formula  symmetry  system  theory  calculated Eg [eV]  expt.
InBP2  R3m  (11-20) surface, 9.1 Å film  HISS  1.38  -
SrZn  -  (001)-oriented slab, ~12 Å thick, outermost Zn replaced by Si  optB88-vdW  0.00  -
SrSbO₃  C2/m, monoclinic  -  HSE12s  1.89  -
ThIrSi₃ (100) surface  I4mm, tetragonal  8.5 Å slab  HSEsol  0.00  bulk ThIrSi3 (tI10, I4mm): band gap 0 eV (a metal, no gap)
PbGeTeO6  P312  (11-20) surface, 10.2 Å film  HSE06  4.03  -
RuH (ruthenium monohydride)  Fm3̄m, cubic  (110)-oriented surface, 11.2 Å slab  HSE06  0.00  -
Ni₂Si (dinickel silicide)  Pmmn, orthorhombic  (010)-oriented surface, 7.5 Å slab  r²SCAN+rVV10  0.00  bulk Ni2Si (Pnma): band gap 0 eV (metallic, no gap)
Sn₂PtS₄Se₂  Cm, monoclinic  -  GLLB-SC  1.83  -
Pt₃TiTeSe₇  Cm, monoclinic  2D form, 2L  HSEsol  0.59  -
PbSnSTe (010) surface  P2₁/m, monoclinic  4.3 Å slab  GW (G0W0 from r²SCAN)  2.45  -
Ti₃TaMn₂ (110) surface  P4/mmm, tetragonal  8.4 Å slab  HSE06  0.00  -
MgCd₂Se₃ (101̄0) surface  P3̄m1, trigonal  10.3 Å slab  HSE06  1.14  -
TaVO₅  P1̄, triclinic  -  SCAN+rVV10  1.98  -
MoPt (110) surface  Pmma, orthorhombic  8.1 Å slab  HSEsol  0.00  -
MoPt₃Cu₂ (101) surface  P4/mmm, tetragonal  5.3 Å slab  HSE06  0.00  -
MnPdGa2  P4/mmm  (110) surface, 7.9 Å film  LDA  0.00  -